crystal	space group	theory	abs. cross section per particle volume (small sphere in water, 400–700 nm) [μm²/μm³]	abs. cross section per particle volume (small sphere in water, 700–1350 nm) [μm²/μm³]
BaPdIn3	Cmcm, #63	r2SCAN	23	5.2
Sc5Zn4Ga	P4/mmm, #123	r2SCAN	16	4.6
YMgCu2	Amm2, #38	r2SCAN	23	4.4
PdPt2Ag6	C2/m, #12	r2SCAN	20	6.1
Nb14S5	Pnma, #62	r2SCAN	11	3.6
ZrTaW4	F-43m, #216	r2SCAN	8.0	3.3
Mg6In2Al	P-62m, #189	r2SCAN	6.0	2.1
ZrCuZnSn	Pmmm, #47	r2SCAN	13	6.9
TiFe4Pt	F-43m, #216	r2SCAN	13	3.5
NiRh5Zn4	P4/mmm, #123	r2SCAN	17	5.2
ScZr4Pd5	P4/mmm, #123	r2SCAN	30	4.1
RuIr2	I4/mmm, #139	r2SCAN	6.5	1.9
Zr8C3O2	C2/m	r2SCAN	17	6.5
Y6Mg5Ge	Cmmm	r2SCAN	18	5.3
Sr3Al11	Immm, #71	r2SCAN	11	4.5
CrB-type yttrium monosilicide	Cmcm, #63	r2SCAN	12	7.4
Ca2Cu2In	C2/c, #15	r2SCAN	33	4.8
ScTaCoRu	F-43m, #216	r2SCAN	9.0	5.1
Zn7Al3	C2/m, #12	r2SCAN	6.5	0.33
Sr2Cu4InGe3	P-4m2, #115	r2SCAN	27	5.8
Sc6Pd5Ge	P2/m, #10	r2SCAN	26	7.6
Ca2IrPdP2	Pmc21, #26	r2SCAN	15	3.9
Nb5Si2P	I4/mcm, #140	r2SCAN	14	5.5
YCo4Al	F-43m	r2SCAN	16	5.2
VRh2Pd	P4/mmm, #123	r2SCAN	7.2	2.2
La8As3NSe4	R-3m, #166	r2SCAN+rVV10	8.1	21
TaVRuAl	F-43m	r2SCAN	5.7	0.57
Ta5Ru	C2/m, #12	r2SCAN	11	4.3
FeSi-type PdGa	-	r2SCAN	15	6.1
BaCu2In5	Immm	r2SCAN	12	3.2
LaRuSbO	P4/nmm, #129	r2SCAN	17	2.9
HfNiIrSn	F-43m, #216	r2SCAN	11	7.1